Task: estimate the HSE06 ΔSCF on r2SCAN geometries result for the vacancy–P complex (Va_S–P_S) in 2H-molybdenum disulfide (2H polytype, at the measured lattice, charge -1, atom: Mo with 4 S at 2.37 to 2.39 Å and 1 P at 2.40 Å, 2.4 Å from the defect) (remark: such values missed their lab check, which had only other elements).
Answer: core-level Mo 3d binding-energy shift (relative to the perfect crystal) -0.79 eV